Computed values

| formula | symmetry | case | theory | result |
|---|---|---|---|---|
| Na2Ti3O7 | P21/m | compare: mixture | BEEF-vdW against the same mixture relaxed again | BEEF-vdW energy relative to the mixture of competing phases -6 meV per atom |
| hexagonal GaTi3N2 | P6_3/mmc, no. 194 | - | r2SCAN meta-GGA | net spin moment 0.00 μB per atom |